Computed values

* rhombohedral KGeSb in R-3m, rhombohedral: AMSET without the carriers' screening of phonons (r2SCAN's bands fitted to HSE06's, with spin-orbit coupling) relative contribution of polar optical phonons to electron scattering in the pure crystal at 300 K 90 %, n-type power factor anisotropy at 300 K (AMSET, best-axis peak over worst-axis value at the same doping) 2.8, (S²σ)_max along the best-performing axis (n-type, T = 300 K, AMSET) 49.6 μW/(cm K²), AMSET n-type conductivity at 300 K for n = 10¹⁹ cm⁻³ 301 S/cm, AMSET-calculated mobility at 300 K for an electron concentration of 10¹⁹ cm⁻³ 188 cm² V⁻¹ s⁻¹
* rhombohedral ScTlSe2 in R-3m, rhombohedral, temperature: 300, bands: hse06, carriers: electrons, doping: 19: AMSET (r2SCAN's bands fitted to HSE06's, with spin-orbit coupling) relative contribution of polar optical phonons to electron scattering in the pure crystal at 300 K 92 %, polar optical phonon scattering rate of electrons in the pure crystal at 300 K 135.8 per ps, Seebeck coefficient calculated with AMSET at 300 K and an electron concentration of 10¹⁹ cm⁻³ -386 uV/K
* tetragonal GaInCuAgTe4 in I-4, tetragonal: AMSET without the carriers' screening of phonons (r2SCAN's bands fitted to HSE06's, with spin-orbit coupling) relative contribution of polar optical phonons to electron scattering in the pure crystal at 300 K 94 %, n-type power factor anisotropy at 300 K (AMSET, best-axis peak over worst-axis value at the same doping) 1.1, (S²σ)_max along the best-performing axis (n-type, T = 300 K, AMSET) 6.7 μW/(cm K²), AMSET n-type conductivity at 300 K for n = 10¹⁹ cm⁻³ 851 S/cm, AMSET-calculated mobility at 300 K for an electron concentration of 10¹⁹ cm⁻³ 531 cm² V⁻¹ s⁻¹
* beta-Ga2O3: AMSET (r2SCAN's bands fitted to HSE06's, with spin-orbit coupling) relative contribution of polar optical phonons to electron scattering in the pure crystal at 300 K 97 %, n-type power factor anisotropy at 300 K (AMSET, best-axis peak over worst-axis value at the same doping) 1.0, (S²σ)_max along the best-performing axis (n-type, T = 300 K, AMSET) 3.5 μW/(cm K²), AMSET n-type conductivity at 300 K for n = 10¹⁹ cm⁻³ 233 S/cm, AMSET-calculated mobility at 300 K for an electron concentration of 10¹⁹ cm⁻³ 146 cm² V⁻¹ s⁻¹
* CuCdAlTe3 in Cm: AMSET without the carriers' screening of phonons (r2SCAN's bands fitted to HSE06's, with spin-orbit coupling) relative contribution of polar optical phonons to electron scattering in the pure crystal at 300 K 95 %, n-type power factor anisotropy at 300 K (AMSET, best-axis peak over worst-axis value at the same doping) 2.5, (S²σ)_max along the best-performing axis (n-type, T = 300 K, AMSET) 6.1 μW/(cm K²), AMSET n-type conductivity at 300 K for n = 10¹⁹ cm⁻³ 407 S/cm, AMSET-calculated mobility at 300 K for an electron concentration of 10¹⁹ cm⁻³ 254 cm² V⁻¹ s⁻¹
* trirutile ZnSb2O6: AMSET (r2SCAN's bands fitted to HSE06's, with spin-orbit coupling) relative contribution of polar optical phonons to electron scattering in the pure crystal at 300 K 95 %, n-type power factor anisotropy at 300 K (AMSET, best-axis peak over worst-axis value at the same doping) 1.2, (S²σ)_max along the best-performing axis (n-type, T = 300 K, AMSET) 4.1 μW/(cm K²), AMSET n-type conductivity at 300 K for n = 10¹⁹ cm⁻³ 251 S/cm, AMSET-calculated mobility at 300 K for an electron concentration of 10¹⁹ cm⁻³ 157 cm² V⁻¹ s⁻¹
* ZnSiSb2 in I-42d, temperature: 300, bands: hse06, carriers: electrons, doping: 19: AMSET without the carriers' screening of phonons (r2SCAN's bands fitted to HSE06's, with spin-orbit coupling) relative contribution of polar optical phonons to electron scattering in the pure crystal at 300 K 47 %, polar optical phonon scattering rate of electrons in the pure crystal at 300 K 3.5 per ps, Seebeck coefficient calculated with AMSET at 300 K and an electron concentration of 10¹⁹ cm⁻³ -273 uV/K
* monoclinic AuCdCuSiTe4 in Pc, monoclinic: AMSET without the carriers' screening of phonons (r2SCAN's bands fitted to HSE06's, with spin-orbit coupling) relative contribution of polar optical phonons to electron scattering in the pure crystal at 300 K 95 %, n-type power factor anisotropy at 300 K (AMSET, best-axis peak over worst-axis value at the same doping) 1.2, (S²σ)_max along the best-performing axis (n-type, T = 300 K, AMSET) 6.1 μW/(cm K²), AMSET n-type conductivity at 300 K for n = 10¹⁹ cm⁻³ 664 S/cm, AMSET-calculated mobility at 300 K for an electron concentration of 10¹⁹ cm⁻³ 414 cm² V⁻¹ s⁻¹